[r2SCAN] Si substituting for Al at the Σ3 (112)[1-10] symmetric tilt grain boundary in CsCl-type NiAl, substituting for Al 3.6 Å from the boundary plane, one solute atom per 0.80 nm² (remark: not checked against measurements): segregation energy from a substitutional site in bulk NiAl (negative if bound) = -0.02 eV
[RPBE] NiAl(110)/SiO2(0001) coincidence interface (α-quartz, O-terminated), P on Al site, one solute atom per 1.74 nm², with SiO2 strained 2.9% and 0.8% to fit a 15:8 surface-cell match at 30° rotation (remark: not checked against measurements; an idealized interface, with no sites tried inside the SiO2; the partner has distorted): segregation energy from a substitutional site in bulk NiAl (negative if bound) (most stable site) = -1.30 eV